{"compound": "TaSi3C4", "space_group": "P3m1", "method": "GFN1-xTB (tight binding)", "V/N [Å³ per atom]": 11.9}